Simulation summary

Task: estimate the r²SCAN molecular dynamics result for the recoil ejection of Al from the surface of hydroxylated alpha-Al₂O₃(0001) (15.3 bridging OH/nm²) (Al sitting 1.76 Å below the top atom, 6-fold coordinated to substrate O, kicked straight out along the normal, lateral cell area 1.37 nm², 0 K) (remark: not checked against measurements; may be off, as the trajectory didn't conserve energy well).
Answer: estimated final outward KE of escaped Al(OH)₃ following a recoil of 8.111 eV 0.20 eV